Q: What does DFT-PBE give for hcp Mg (+0.5% biaxial strain in the (0001) plane)?
A: The resistivity times mean free path, ρλ (along c) is 8.819 10⁻¹⁶ Ω m², the energy relative to the unstrained cell is 0.245 meV/atom and the mean in-plane stress, positive in tension is 0.350 GPa.